With r2SCAN+rVV10, we obtain for an isolated slab with 5 metal-atom layers built from bulk ferroelectric Pca21 Hf0.5Zr0.5O2 in the (111) orientation (polar axis c, Hf and Zr in alternate planes, with 1 × (3 O replaced by 2 N) on each face per 45 Å² cell) (remark: not checked against measurements) a cation sublattice layer spacing L1–L2 (L1 at the positive face of the polarization P) of 2.850 Å, a cation sublattice layer spacing L2–L3 (L1 at the positive face of the polarization P) of 2.997 Å, a cation sublattice layer spacing L3–L4 (L1 at the positive face of the polarization P) of 2.976 Å and a cation sublattice layer spacing L4–L5 (L1 at the positive face of the polarization P) of 2.864 Å.
With r2SCAN+rVV10, we obtain for a vacuum-separated ZrO2 (111) slab containing 5 cation layers and constructed from the monoclinic structure (space group P21/c) (4 HF adsorbed on each surface per 49 Å² cell) (remark: not checked against measurements) a mean interplanar spacing of cation planes 1 and 2 over both film surfaces, indexed from each surface inwards of 2.839 Å and a mean interplanar spacing of cation planes 2 and 3 over both film surfaces, indexed from each surface inwards of 2.843 Å.